{"compound": "ZrSiC₂", "space_group": "#156", "system": "biaxially strained by +1.2% in the (0001) plane", "method": "r2SCAN0", "calculated minimum vertical band gap [eV]": 2.375}